Simulation summary

When SrMg2Ag9 [R-3m] is calculated with rVV10, the electronic density of states near the Fermi level (within about 0.4 eV) is 0.334 states/eV per atom.
We ran DFT-r2SCAN on the (100) surface of Rb2NiH4 [I4/mmm] (11.7 Å film) and found that its electron affinity χ is 1.7 eV.
When SrCa2Au3(110) surface [P4/mmm] (12.9 Å slab) is calculated with HISS, the vacuum work function is 2.8 eV.
We ran optB86b-vdW on the neutral Au(i) defect in Sr2Au3Sn4Ge [P-4m2] (simulation box of 30 atoms) and found that its electronic density of states near the Fermi level (within about 0.4 eV) is 0.340 states/eV per atom.
We ran DFT-r2SCAN on the Be(Si) defect in Co2AlSi2 [P-3m1] (8.33% Be-doped) and found that its electronic density of states near the Fermi level (within about 0.4 eV) is 0.415 states/eV per atom.
We ran r²SCAN+D3(BJ) on the neutral Bi(Sb) defect (site 1 of 5) in BiSb5Te9 [P3m1] (45-atom supercell, referenced to the pure elements) and found that its formation energy is -0.3 eV.
When Nb2Rh2In [I4/mmm] is calculated with DFT-r2SCAN, the volume is 17 Å³/atom.
When the Ag(Mg) defect (site 1 of 2) in ordered Mg0.375Cd0.375Zn0.25S [P-4] (site fraction 1/6) is calculated with DFT-r2SCAN, the ΔE_sub is 3.9 eV.
When CsTlTe [P3m1] is calculated with DFT-PBEsol, the B0 is 15 GPa.
We ran r²SCAN+D3(BJ) on a two-dimensional crystal of ordered HfS0.5Se1.5 [P2/m] (1-layer) and found that its hole conductivity effective mass (directional harmonic mean) is 0.208 m0.
When the neutral V(La) defect in La2Au3Zn6 [P31m] (simulation box of 33 atoms) is calculated with DFT-r2SCAN, the electronic density of states near the Fermi level (within about 0.4 eV) is 0.526 states/eV per atom.
When Y3RuGa3Ge2 [P-62m] is calculated with WC, the electronic density of states near the Fermi level (within about 0.2 eV) is 0.364 states/eV per atom.
We ran DFT-PBEsol on the Al(Pt) defect in Ca3Pt2Ga4 [C2/m] (site fraction 1/6) and found that its electronic density of states near the Fermi level (within about 0.4 eV) is 0.492 states/eV per atom.
We ran HISS on YO2(010) surface [C2/m] (5.6 Å slab) and found that its calculated Eg (direct) is 4.229 eV.
We ran DFT-PBEsol on W4Ni3 [Cm] and found that its electronic density of states near the Fermi level (within about 0.2 eV) is 0.896 states/eV per atom.
When a sheet of CeH2P2O6 [P-3m1] (1 layer) is calculated with MACE-MPA-0+D3(BJ) (machine-learned potential), the formation enthalpy is -2.2 eV atom⁻¹.
When Ti2Cu3Al(010) surface [Cmmm] (19.0 Å slab) is calculated with DFT-PBEsol, the electronic density of states near the Fermi level (within about 0.2 eV) is 0.853 states/eV per atom, the spin polarisation near the Fermi level is 6.17 % and the maximum site-projected spin moment is 0.507 Bohr magnetons.
We ran WC on a (001) slab of TiO2 (titanium dioxide) [Pnma] (18.1 Å slab) and found that its electron affinity χ is 4.1 eV. As measured, TiO2 (rutile, P42/mnm) has an electron affinity of 4 eV (single crystal, vacuum-reduced n-type, derived using Au work function 4.9 eV, Au Schottky barrier height).
When the (101) surface of Ir4Rh3 [I4/mmm] (8.0 Å film) is calculated with DFT-PBEsol, the surface energy γ is 3.1 J/m2.
When Nb2Ir2In [P4/mbm] is calculated with PET-OMAD-S (machine-learned potential), the volume is 17 Å³/atom.
We ran MACE-MPA-0+D3(BJ) (machine-learned potential) on the Np(U) defect in UH2O4 [Cmce] (site fraction 1/8) and found that its ΔE_sub is 1.4 eV.
When Ge2SbTe4(110) surface [C2/m] (7.8 Å slab) is calculated with r²SCAN+SOC, the vacuum work function is 4.8 eV.
We ran vdW-DF2 on SrNi2Si2N [I4/mmm] (remark: doubtful: it includes the strain energy of another functional's geometry) and found that its formation enthalpy is -0.7 eV atom⁻¹.
When the In(Ge) defect in Ti2TaGe [P4/mmm] (site fraction 1/8) is calculated with MS0 (remark: doubtful: it includes the strain energy of another functional's geometry), the ΔE_sub is 1.2 eV.
When V8O19N [P1] is calculated with rVV10, the calculated energy gap between occupied and unoccupied states is 0.826 eV.
When Y2PtSi(001) surface [P21/m] (14.6 Å slab) is calculated with HSEsol+SOC (remark: doubtful: it includes the strain energy of another functional's geometry), the surface energy γ is 1.4 J/m2.
When EuCa2Sn4 [Immm] is calculated with MACE-MPA-0 (machine-learned potential), the volume is 31 Å³/atom.
When the neutral V(Ga) defect in Cu4GaGe [C2/m] (simulation box of 24 atoms) is calculated with HISS, the electronic density of states near the Fermi level (within about 0.4 eV) is 0.219 states/eV per atom.
We ran DFT-r2SCAN on the neutral O(i) defect in LaCr2Si2C [P4/mmm] (simulation box of 24 atoms) (remark: doubtful: the cells may be in different spin or electronic states, so their differences needn't come from the stated change) and found that its electronic density of states near the Fermi level (within about 0.4 eV) is 0.449 states/eV per atom.
We ran DFT-PBEsol on MgPb2Sn2Se5(010) surface [Imm2] (12.0 Å slab) and found that its valence band maximum below the vacuum level is 4.1 eV.
When a (10-10) thin film of Ca3IrAl3Si2 (~12 Å thick, indexed on the ordered crystal's axes) is calculated with HSEsol+SOC, the electronic density of states near the Fermi level (within about 0.2 eV) is 0.443 states/eV per atom.
When Zr3TaN4 [R-3m] is calculated with DFT-r2SCAN, the lattice parameter along the a axis is 3.208 angstrom and the c is 31.38 angstrom.